First-principles data

At the SCAN level, ReMo$_3$S$_8$ (P$\bar{6}$m2, hexagonal) (1 GPa) shows an electronic density of states near the Fermi level (within about 0.4 eV) of 0.234 states/eV per atom. According to PBE, a two-dimensional crystal of SbInSeTe$_2$ has a calculated lowest direct bandgap of 0.679 eV. At the PBEsol level, α-Ti$_3$C$_2$Si shows an electronic density of states near the Fermi level (within about 0.4 eV) of 0.302 states/eV per atom. At the PBEsol+U level, Ti$_3$ZrO$_8$ (P2, monoclinic) (+1.6% uniaxial deformation along [001]) shows a hole effective mass m$_h$* harmonically averaged over directions of 2.029 m_e. According to r2SCAN, In2GaP3 (Imm2) (remark: doubtful: it includes the strain energy of another functional's geometry) has a formation energy per atom of -0.40 eV atom⁻¹. According to LDA, V2WTiO8 (Pm) (on the lattice of Hf2WTiO8) has an electronic density of states near the Fermi level (within about 0.4 eV) of 0.464 states/eV per atom, a spin polarisation near the Fermi level of 64.93 % and a largest on-site spin moment of 1.595 Bohr magnetons. At the GFN1-xTB (tight binding) level, WMoS4 (R3m) (+0.75% uniaxial strain along [1-100]) (remark: doubtful: it relaxed to a cell whose proportions differ from the given one's by over 8%) shows a strain energy of 0.476 meV per atom and an axial stress under uniaxial loading (tensile positive) of 1.208 GPa. At the MACE-MPA-0 (machine-learned potential) level, Cu$_2$ClI (R$\bar{3}$m, rhombohedral) shows a formation energy per atom of -0.14 eV atom⁻¹. According to MACE-MPA-0 (machine-learned potential), FeLuBC (P4mm, tetragonal) has a stiffness matrix element C11 of 181.1 GPa, a stiffness matrix element C12 of 73.71 GPa, a stiffness matrix element C13 of 81.87 GPa, a stiffness matrix element C33 of 199.9 GPa and a stiffness matrix element C44 of -80.60 GPa. According to vdW-DF-cx, ZnCdSe$_2$ (R3m, rhombohedral) (ε$_{biax}$ = +2% in the (0001) plane) has a volume of 25.9 Å³/atom. According to LDA, Sn$_3$Ge$_5$Se$_7$Te (Pm, monoclinic) has a volume of 23.9 Å³/atom. According to PBEsol, Ni$_3$PtCo$_3$W (P$\bar{4}$m2, tetragonal) has an a of 3.573 Å, a unit-cell edge length c of 7.191 Å, a density ρ of 13.24 g/cc and a ⟨d$_{NN}$⟩ of 2.506 Å. At the MACE-MPA-0+D3(BJ) (machine-learned potential) level, La$_2$Si$_2$O$_7$ (Fd$\bar{3}$m, cubic) (-0.8% uniaxial deformation along [001]) (remark: without LO-TO splitting) shows a top zone-centre optical mode of 688 cm⁻¹. According to PBEsol, Co$_6$NbGe$_3$Si$_3$ (P6mm, hexagonal) has an a of 4.885 Å, a unit-cell edge length c of 7.547 Å, a density ρ of 7.970 g/cc and a ⟨d$_{NN}$⟩ of 2.359 Å. At the PBE+U level, V$_3$CrTl$_2$O$_8$ (C2/m, monoclinic) shows a formation energy per atom of -1.97 eV atom⁻¹. At the MACE-MPA-0 (machine-learned potential) level, Al$_3$GaInN$_5$ (R3m, rhombohedral) shows a lowest zone-centre optic mode frequency (negative when imaginary) of 75.79 cm⁻¹. According to r2SCAN+rVV10, Ta2Mo2SeTe7 (Pm) has an a of 6.404 Å, a b-axis length of 3.514 Å, a unit-cell edge length c of 13.71 Å, a density ρ of 8.235 g/cc, a ⟨d$_{NN}$⟩ of 2.720 Å and a β (conventional cell) of 93.93 deg. According to optB88-vdW, ZnCd$_2$Pt (P4/mmm, tetragonal) (-1% uniaxial deformation along [001]) has a calculated E$_g$ of 0.00 eV. At the PBE+U level, NiLiNa$_2$O$_3$ (P4$_2$/mnm, tetragonal) shows an a of 8.885 Å and a unit-cell edge length c of 4.462 Å. At the PBE0 level, Pb2SnTiO6 (P4mm) shows a calculated lowest direct bandgap of 4.005 eV. According to PBEsol, Mg5Cd3S8 (P-4) (+0.5% uniaxial strain along [100]) has a volume of 23.3 Å³/atom. According to PBEsol, Pb2AlBiO6 (Fm-3m) (at 12 GPa) has a CBM effective mass of 0.26 m_e. At the r2SCAN+rVV10 level, SnGeSSe (Pmc2$_1$, orthorhombic) shows a CBM effective mass of 0.34 m_e. According to WC, monoclinic HfO$_2$ (ε$_{biax}$ = -3% in the (010) plane) has a CBM effective mass of 1.07 m_e.